Calculated properties

Crystal, Symmetry, Case, Theory, Remark, Result
Hf₂CSi, "Pmc2₁, No. 26", -, r²SCAN, -, density of states N(E) averaged over approximately E_F ± 0.4 eV 0.244 states/eV per atom
IrTaO₄, "Pmn2₁, No. 31", "vanadium replacing tantalum, 1 in 4", GGA-PBE, "doubtful: the run may have ended in a false, metastable or unconverged electronic or spin state", density of states N(E) averaged over approximately E_F ± 0.4 eV 0.487 states/eV per atom; total magnetization of the cell 0.008 μB; largest atomic spin magnetic moment 0.001 μB